DFT results

Compound  Case  Method  Remark  Result
near-interface oxygen vacancy in a-HfO2/a-InGaZn4O7  site with 3 Hf and 1 Zn neighbors in amorphous HfO2, 3.1 Å away from interface 2  HSE06  one site in one model; one charge is only metastable; this method missed its lab check  transition level above valence band of amorphous InGaZn4O7 (+1/0) 3.61 eV; transition level below conduction band of amorphous InGaZn4O7 (+1/0) -1.14 eV; transition level above valence band of amorphous HfO2 (+1/0) 3.54 eV; transition level below conduction band of amorphous HfO2 (+1/0) 2.02 eV
near-interface oxygen vacancy in a-Al2O3/a-InGaZn4O7  site with 2 Al and 2 Zn neighbors in amorphous Al2O3, 0.1 Å away from interface 1  r2SCAN  one site in one model; one charge is only metastable; not converged with the cell's size; the same calculation in HSE06 missed its lab check  transition level above valence band of amorphous InGaZn4O7 (+1/0) 1.35 eV